Task: estimate the r²SCAN+rVV10 result for Ba3Hf2O7 [I4/mmm].
Answer: conduction-band effective mass 0.93 m_0

Task: estimate the r2SCAN meta-GGA result for Fe3Co5 [P4/mmm].
Answer: formation enthalpy -0.16 eV/atom